DFT results

- the reaction HCOOH* → HCOO* + H* on Ir(111) precovered with 11.6 F per nm², 1.03 nm² cell: harmonic transition-state theory on optB88-vdW//rev-vdW-DF2 (remark: the same calculation in rev-vdW-DF2 missed its lab check on clean surfaces' barriers; the barrier may be too high, as the path starts above the reactants' lowest state; any barrier to entering the layer is left out) log10 of the reaction probability per collision from the gas (300 °C, if the layer doesn't block it) 0.0
- monoclinic HfO₂ (P2₁/c), Al dopant on a Hf site, charge +1, no free-carrier scattering, 1e20 defects/cm³, averaged over directions: PBEsol (partly with r²SCAN force constants) + T-matrix and Boltzmann transport (remark: the same calculation in r2SCAN missed its lab check on dopants that give free carriers; the defect's scattering is probably a little low; the host's anharmonic force constants fit less well than usual; rough, as a distortion around the defect is nearly unstable) lattice thermal conductivity at 200 K 12.7 W/(m K), lattice thermal conductivity at 400 K 7.27 W/(m K), lattice thermal conductivity at 600 K 5.29 W/(m K)